Formula  Space group  Theory  Density [g/cm³]  Energy above competing phases [meV/atom]  Cohesive energy [eV/atom]
CrYS3  No. 62  DFT-r2SCAN  4.33  33  4.98